Simulation summary

amorphous InGaZnO4 of low density (5.24 g/cm³), O atom (neighbours Zn at 1.92 Å (which has 4 O), Zn at 2.01 Å (3 O), In at 2.07 Å (5 O), In at 2.42 Å (5 O)), defect-free, quenched sample 1, 1 eV broadening, energy scale calibrated to ZnO's measured peak / r²SCAN with a full core hole (remark: such values missed their lab check; a learned potential made the glass) / onset of the O K-edge absorption (where the cross-section reaches 0.25 Mb): 531.67 eV / centroid of the O K-edge absorption (over 528 to 548 eV): 538.51 eV / peak energy of the O K-edge absorption (1st of 3 peaks): 532.9 eV / peak energy of the O K-edge absorption (2nd of 3 peaks): 536.1 eV / peak energy of the O K-edge absorption (3rd of 3 peaks): 540.0 eV